Computed values

DFT-PBEsol predicts that CH3SnNO in Pnma has an electron effective mass of 1.22 m₀.